Simulation summary

1. MgSc5Ni3Au3 (space group Imm2): PET-OMat-S (machine-learned potential) formation energy -0.6 eV/atom